DFT results

## ordered Cd0.5Hg0.5Se0.5Te0.5 in R3m, No. 160, ε_[0001] = -1%, uniaxial
PBEsol results
average Poisson strain: 0.315 %

## WMoS4 in P-6m2, +1.2% uniaxial strain along [0001]
PBE+D3(BJ) results
average Poisson strain: -0.040 %

## γ-InSe in R3m, -0.8% uniaxial strain along [11-20]
PBE+D3(BJ) results
average Poisson strain: 0.216 %

## Sc3In2Ga3 in P-6m2, +2% uniaxial strain along [0001]
LDA results
average Poisson strain: -0.614 %

## Ti2VCN2 in P-3m1, No. 164, ε_[0001] = +0.8%, uniaxial
PBE results
remark: doubtful
average Poisson strain: -0.194 %

## Ca4ZnO5 in I4/mmm, +1.6% uniaxial strain along [001]
PBE results
average Poisson strain: -0.389 %

## wurtzite AlN, ε_[11-20] = +2.4%, uniaxial
PBEsol results
average Poisson strain: -0.640 %

## ordered PbS0.2Se0.2Te0.6 in I4mm, No. 107, ε_[001] = -1.6%, uniaxial
PBE results
average Poisson strain: 0.137 %

## TaWMo2N4 in P3m1, +1% uniaxial strain along [0001]
PBEsol results
average Poisson strain: -0.238 %

## ordered Mg2Ge0.5Si0.5O4 in P3m1, No. 156, ε_[0001] = -0.8%, uniaxial
PBEsol results
average Poisson strain: 0.214 %

## CaCuP in P63/mmc, No. 194, ε_[0001] = +1.5%, uniaxial
r2SCAN results
average Poisson strain: -0.232 %

## CdSiMoO6 in P312, No. 149, ε_[1-100] = +1.2%, uniaxial
PBEsol results
average Poisson strain: -0.447 %

## ordered AlAs0.5P0.5 in P-4m2, No. 115, ε_[110] = -1%, uniaxial
PBE results
average Poisson strain: 0.330 %

## ordered Ga0.5Al0.5Bi in P3m1, No. 156, ε_[0001] = -1.6%, uniaxial
PBEsol results
average Poisson strain: 0.357 %

## 21R-SiC, ε_[0001] = -1%, uniaxial
PBEsol results
average Poisson strain: 0.100 %

## β-SrSi2, ε_[001] = -2.4%, uniaxial
r2SCAN results
average Poisson strain: 0.653 %